LaAg2GaAl in P4/nmm
functional: r2SCAN meta-GGA
bulk resistivity times mean free path along the axis where the product is largest: 20.2 ×10⁻¹⁶ Ω m²

Pb2PuI6 in C2/m
functional: HSE06 hybrid DFT
computed E_g (direct): 0.90 eV

D019 Co3Pt in P6_3/mmc
functional: r2SCAN meta-GGA
DOS at the Fermi level (SOC included): 0.51 per eV per atom
binding energy per atom relative to free atoms (SOC included): 4.87 eV per atom

Ni14PtSn in Amm2
functional: r2SCAN meta-GGA
mean Bader effective charge Q_B of Ni: 0.01 e
mean Bader effective charge Q_B of Pt: -0.85 e
mean Bader effective charge Q_B of Sn: 0.73 e

TaCl4 in C2/m
functional: HSE06 hybrid DFT
computed bandgap: 2.1 eV

RbNaCdCl4 in P2_1/m
functional: r2SCAN+rVV10
VB1–VB2 splitting: 0.00 eV

ZrTiNi in P4/nmm
functional: r2SCAN meta-GGA
optical reflectivity R at 450 nm: 49 %
optical reflectivity R at 550 nm: 51 %
optical reflectivity R at 633 nm: 54 %
optical reflectivity R at 650 nm: 54 %

LaCo2GeB in I4mm
functional: r2SCAN meta-GGA
λ at the reflectance dip: 530 nm
minimum reflectance of the dip: 40 %